First-principles data

With PET-OMAD-S (machine-learned potential), we obtain for RhPtCu2 (R3m) a volume of 13.0 Å³/atom.
Calculations on WPd<sub>7</sub> (#139) with TASK yield a density of states within about 0.4 eV of the Fermi level of 0.701 states/eV per atom.
Calculations on neutral phosphorus on the rhodium site in MoRhP (#62) (calculated in a cell of 24 atoms) with BEEF-vdW yield a density of states within about 0.4 eV of the Fermi level of 0.601 states/eV per atom.
Calculations on F substituting for Cl in Cs2SnCl2At2 (I4/mmm) (1 in 10) with HSE06 yield a substitution energy of -1.38 eV.
With HSE06, we obtain for a (110) slab of MoPt<sub>2</sub>Si<sub>2</sub>Ge (#26) (9.8 Å slab) (remark: doubtful: it includes the strain energy of another functional's geometry) a surface energy of 2.00 J/m2.
Calculations on NiCu (#194) with HSE06 yield a density of states within about 0.4 eV of the Fermi level of 0.482 states/eV per atom.
Calculations on a (100)-oriented film of Ta<sub>4</sub>Mo (approx. thickness: 11 Å, orientation: {210} (parent cubic basis), substitution: Zr for outermost Ta) with HISS yield a work function of 3.60 eV.
With r2SCAN, we obtain for YTi2Ni9 (R-3m) an energy of formation of -0.33 eV/atom.
Calculations on a (11-20) slab of SrLaAg<sub>2</sub>Ge<sub>2</sub> (#164) (4.5 Å slab) with r2SCAN yield a mean distance to the nearest neighbour of 2.774 Å, a distance between the film's outermost nuclei of 2.681 Å and a shortest distance between two atoms of 2.624 Å.
Calculations on LaRh<sub>6</sub>Ge<sub>3</sub>As (#187) with HSEsol yield a density of states within about 0.4 eV of the Fermi level of 0.252 states/eV per atom.
Calculations on a neutral vacancy on the antimony sublattice (site 2 of 3) in Cu<sub>11</sub>Sb<sub>3</sub> (#6) (calculated in a cell of 28 atoms) with r2SCAN yield a density of states within about 0.4 eV of the Fermi level of 0.296 states/eV per atom.
With HSE06, we obtain for a (10-10) slab of ScAg<sub>2</sub>InO<sub>4</sub> (#164) (11.2 Å slab) an electron affinity of 4.07 eV.
Calculations on an ultrathin sheet of monoclinic VPtSe3Te (Pm) (layer number N = 1) with r2SCAN yield a density of states within about 0.2 eV of the Fermi level of 0.069 states/eV per atom, a spin polarisation near the Fermi level of 4.79 % and a largest spin moment on one atom of 1.369 μB.
With r²SCAN+rVV10, we obtain for Sn<sub>5</sub>O<sub>6</sub> (#14) a lattice constant a of 13.54 Å, a lattice constant b of 4.845 Å, a lattice constant c of 5.772 Å and a β of the conventional cell of 91.94 °.
Calculations on a neutral vacancy on the phosphorus sublattice in BaCo<sub>2</sub>P<sub>2</sub>O<sub>8</sub> (#147) (calculated in a cell of 39 atoms) with r2SCAN yield a net spin moment of the cell of 23 μB and a largest spin moment on one atom of 2.863 μB.
Calculations on a neutral vacancy on the selenium sublattice (next to 1 Hg and 3 Zn) in Hg<sub>2</sub>Zn<sub>5</sub>Se<sub>2</sub>Te<sub>5</sub> (#1) (28-atom cell, chemical potentials of the pure elements) with LDA (remark: doubtful: it includes the strain energy of another functional's geometry) yield a defect formation energy of 2.91 eV.
With r²SCAN+SOC, we obtain for a (100) slab of SrIrSi (#129) (12.2 Å slab) a density of states within about 0.2 eV of the Fermi level of 0.630 states/eV per atom.
With HSE06, we obtain for a neutral In vacancy (next to 4 As) in In5As4Sb (Cm) (30-atom cell, from the pure elements) (remark: doubtful: it includes the strain energy of another functional's geometry) a defect formation energy of 4.37 eV.
Calculations on Y<sub>2</sub>I<sub>3</sub> (#12) with r2SCAN yield a computed widest gap near the Fermi level of 0.661 eV and a computed gap between filled and empty levels of 0.661 eV.
With BEEF-vdW, we obtain for TlAsSe3 (P21) a hole mass (harmonic mean over directions) of 0.649 m_e.
Calculations on a neutral vacancy on the silicon sublattice in YAuSi (#187) (calculated in a cell of 36 atoms) with r2SCAN yield a density of states within about 0.4 eV of the Fermi level of 0.497 states/eV per atom.
Calculations on Au<sub>6</sub>Sn<sub>2</sub>BiSb<sub>3</sub> (#38) with r2SCAN yield a density of 11.67 g/cm³, a mean distance to the nearest neighbour of 2.815 Å, a lattice constant a of 5.706 Å, a lattice constant b of 5.707 Å, a lattice constant c of 17.42 Å and a mean distance from Sb to its 6 nearest neighbours of 2.858 Å.
Calculations on Sc<sub>3</sub>In<sub>2</sub>GaN<sub>6</sub> (#164) with HSE06 yield a computed widest gap near the Fermi level of 1.699 eV and a computed gap between filled and empty levels of 1.699 eV.
Calculations on neutral titanium on the platinum site (site 3 of 3) in Ti<sub>2</sub>RuPt<sub>5</sub> (#55) (calculated in a cell of 32 atoms) with HSE12s yield a density of states within about 0.4 eV of the Fermi level of 0.369 states/eV per atom.